- rhombohedral NaScO2(10-14)/monoclinic Zn2V2O7(021) junction: r2SCAN+rVV10 ideal work of separation (W_sep) 0.67 J m-2, shortest nearest-neighbor distance across the interface 1.93 Å, interface dipole -1.53 eV
- Ir(111) bonded to BN(0001) (layered boron nitride type): r2SCAN+rVV10 (remark: this method failed its lab check) separation work 0.53 J m-2, interfacial work of adhesion (bounded above by 2γ of the metal) 0.53 J m-2, Young–Dupré contact angle 145 deg
- Pm-3m TbZn(111) on Pm-3m ScAl3(111): r2SCAN+rVV10 ideal work of separation (W_sep) 2.36 J m-2, shortest nearest-neighbor distance across the interface 2.61 Å, work function of TbZn minus that of ScAl3 -0.51 eV
- tetragonal VNi3(001)/cubic RuSi(100) junction: r2SCAN+rVV10 (remark: this method failed a lab check: work of separation) ideal work of separation (W_sep) 4.78 J m-2